{"compound": "TaNb2W8", "space_group": "C2/m", "system": "(100) surface, 7.8 Å film", "method": "PET-MAD-S 1.6 (machine-learned potential)", "surface energy [J/m2]": 3.39}
{"compound": "Pd3AuP8", "space_group": "R-3", "system": "neutral Pd vacancy, 24-atom cell", "method": "PBEsol", "density of states within about 0.4 eV of the Fermi level [states/eV per atom]": 0.328}
{"compound": "tetragonal Ta3B2", "space_group": "P4/mbm, No. 127", "system": "(1 0 1) surface plane, 5.8 Å slab", "method": "r2SCAN", "density of states within about 0.2 eV of the Fermi level [states/eV per atom]": 0.494}
{"compound": "tetragonal BaIn2Po4", "space_group": "I422, No. 97", "method": "r2SCAN", "hole mass (harmonic mean over directions) [m_e]": 0.219, "shear modulus (Hill average) [GPa]": 12.19, "Young's modulus (Hill average) [GPa]": 30.59, "elastic constant C11 [GPa]": 30.12, "elastic constant C12 [GPa]": 14.57, "elastic constant C13 [GPa]": 12.98}